First-principles data

compound & symmetry & system & method & remark & result \\
\hline
HfSeTe & P3m1 & - & HSE & doubtful & calculated VBM–CBM gap 0.35 eV \\
RbCdP & P63/mmc, #194 & - & DFT-LDA & - & average volume per atom 27.8 A^3/atom \\
Cd2Zn3S2Se3 & R3m & -2% biaxial strain in the (11-20) plane & HSE & - & average volume per atom 23.5 A^3/atom \\
CdZn4Se4Te & Imm2, #44 & - & GGA-PBEsol & without LO-TO splitting & highest-frequency Γ mode without LO–TO splitting 227 cm^-1 \\